When a Hf atom (bonded to 4 O, and to O of the surface) of intact adsorbed Hf(OiPr)4 on am-SiO₂ with a surface OH concentration of 4.1 per nm² (at a coverage of 0.34/nm²) is calculated with r²SCAN+rVV10 (remark: one small patch, and a learned potential made the glass; the surface is metastable, as it has a lower form; at best metastable, as a reacted form is lower), the shortest bond length Hf-O is 1.91 Å, the longest bond length Hf-O is 2.01 Å, the bond length Hf-O (to the surface) is 2.42 Å and the height above the adsorbate-free surface's top heavy atom is 1.6 Å. When a surface Hf atom (bonded to 6 O, and to O of the adsorbate; 1.1 Å below the adsorbate-free surface's top heavy atom) beside intact adsorbed MoO2Cl2 on hydroxylated monoclinic HfO2(001), with 7.6 bridging OH per nm² (coverage 0.95 per nm²) is calculated with r²SCAN+rVV10, the shortest bond length Hf-O is 2.02 Å, the longest bond length Hf-O is 2.23 Å and the bond length Hf-O (to the adsorbate) is 2.29 Å.